Calculated properties

When an O_N center in Ca2BeN2 (I4/mmm) (substituted fraction x = 1/10) is calculated with SevenNet-l3i5+D3(BJ) (machine-learned potential), the substitution energy is -3.6 eV.
When the (100) surface of K3NiO2 (P42/mnm) (6.0 Å film) is calculated with r2SCAN+rVV10, the electron affinity is 1.7 eV.
We ran r2SCAN on BaGa3Al(100) surface (I4mm) (6.8 Å thick) and found that its surface energy is 0.8 J/m2.
When RbCsAu4P2 (F222) is calculated with r2SCAN, the median energy of the optical transitions is 3.092 eV.
We ran LDA on HfTiS2Se2 (Pm) and found that its density of states within about 0.2 eV of the Fermi level is 0.131 states/eV per atom.
We ran r2SCAN+SOC on a Va_Ir^0 center (site 2 of 2) in BaIr (P63/mmc) (32-atom supercell, Ir-rich conditions) (remark: doubtful: it includes the strain energy of another functional's geometry) and found that its formation energy is 1.6 eV.
When a Si_O center (next to 2 Nb) in R-Nb2O5 (substituted fraction x = 1/30) is calculated with r2SCAN, the net spin moment of the cell is 0.000 μB and the largest spin moment on one atom is 0.000 μB.
We ran LDA on a Ge_Mg center in AlB2-type MgB2 (P6/mmm) (substituted fraction x = 1/8) and found that its density of states within about 0.4 eV of the Fermi level is 0.220 states/eV per atom.
When a Sb_Si center in CsKSiH6 (F-43m) (substituted fraction x = 1/8) is calculated with r2SCAN+D3(BJ)-ATM (remark: doubtful: the moment doesn't fit the electron count, so bands are partly filled on this k-mesh), the net spin moment of the cell is 0.750 μB and the largest spin moment on one atom is 0.070 μB.
When LaRh2O6 (P-31m) is calculated with MACE-MPA-0 (machine-learned potential), the bulk modulus is 133 GPa.
We ran r2SCAN+rVV10 on Fe substituting for V in WTiV2O8 (Cmmm) (1 in 4) and found that its density of states within about 0.4 eV of the Fermi level is 0.312 states/eV per atom, its spin polarisation near the Fermi level is 24.38 %, its net spin moment of the cell is 10.48 μB and its largest spin moment on one atom is 3.929 μB.
We ran r2SCAN on a Pt_Mo^0 center in Mo2RhPt (P4/mmm) (32-atom cell, μ_i = μ_i(pure element)) and found that its formation energy is 0.2 eV.
When a W_Nb center (3-fold site) in LiBa5Nb4O15 (R-3m) (substituted fraction x = 1/4) is calculated with LDA, the density of states within about 0.4 eV of the Fermi level is 0.163 states/eV per atom.
We ran r2SCAN on Y2ZnGa3(11-20) surface (P3m1) (8.7 Å thick) and found that its mean distance to the nearest neighbour is 2.701 Å, its distance between the film's outermost nuclei is 6.982 Å and its shortest distance between two atoms is 2.538 Å.
We ran MACE-MPA-0 (machine-learned potential) on Co2NiCu(100) surface (I-4m2) (3.5 Å thick) and found that its surface energy is 2.0 J/m2.
When La6Sn3N2 (I4/mmm) is calculated with SCAN, the calculated band gap is 0.0 eV.
When AuAl (P63/mcm) is calculated with r2SCAN+SOC, the density of states within about 0.4 eV of the Fermi level is 0.196 states/eV per atom.
When a Po_Sr^0 center in Sr2MgPoO6 (C2/m) (calculated in a cell of 30 atoms) is calculated with DD-RSH-CAM (remark: doubtful), the calculated widest gap near the Fermi level is 2.604 eV.
We ran HSEsol on EuMgBi2 (Fmmm) and found that its density of states within about 0.4 eV of the Fermi level is 0.258 states/eV per atom, its spin polarisation near the Fermi level is 23.74 % and its largest spin moment on one atom is 6.984 μB.
We ran LDA on the (100) surface of CaRuCuSi2 (I-4m2) (11.9 Å film) and found that its work function is 4.2 eV.
We ran r2SCAN on a Ti_Al^0 center (next to 10 Al and 2 Ti) in TiAl7 (Fm-3m) (calculated in a cell of 32 atoms) and found that its density of states within about 0.4 eV of the Fermi level is 0.538 states/eV per atom.
We ran r2SCAN on FeB(001) surface (Pnma) (7.9 Å thick) and found that its net magnetic moment is 1.0 μB/atom.
We ran optB88-vdW on Hg2Mo2Ni3Ir (I4mm) and found that its density of states within about 0.4 eV of the Fermi level is 0.694 states/eV per atom.
When a Va_Ba^0 center in BaLaTe2 (R3m) (calculated in a cell of 28 atoms) is calculated with r2SCAN+SOC, the density of states within about 0.4 eV of the Fermi level is 0.530 states/eV per atom.
We ran r2SCAN on HfTi3N (Amm2) and found that its density of states within about 0.4 eV of the Fermi level is 0.764 states/eV per atom.
We ran PBEsol on a neutral N interstitial in Nb5Mo5Si6 (P1) (32-atom cell) and found that its density of states within about 0.4 eV of the Fermi level is 0.584 states/eV per atom.
When a P_As center (site 3 of 4) in In2Ga2Al3As7 (Cm) (substituted fraction x = 1/14) is calculated with SCAN, the calculated widest gap near the Fermi level is 1.140 eV and the calculated gap between filled and empty levels is 1.140 eV.
When a Va_P^0 center in La3Rh9P2 (P-3m1) (calculated in a cell of 28 atoms) is calculated with PBEsol, the density of states within about 0.4 eV of the Fermi level is 0.815 states/eV per atom.
When a Va_Cu^0 center in CaCuO2 (Cmcm) (calculated in a cell of 32 atoms) is calculated with LDA, the density of states within about 0.4 eV of the Fermi level is 0.138 states/eV per atom.
We ran PBEsol on Mn2ZrSe4 (P-1) and found that its density of states within about 0.4 eV of the Fermi level is 0.609 states/eV per atom, its spin polarisation near the Fermi level is 4.41 % and its largest spin moment on one atom is 3.490 μB.
When a Ge_Si center (5-fold site) in Ca2Pd4SnSi3 (P-4m2) (substituted fraction x = 1/12) is calculated with r2SCAN, the lattice constant a is 4.235 Å, the lattice constant c is 10.39 Å, the mean distance from the doped site to its 5 nearest neighbours is 2.524 Å and the change in volume per atom is 0.445 %.
We ran LDA on Mg substituting for Bi in tetradymite-type Bi2Te2Se (R-3m) (1 in 14) (remark: doubtful: it includes the strain energy of another functional's geometry) and found that its substitution energy is -0.7 eV.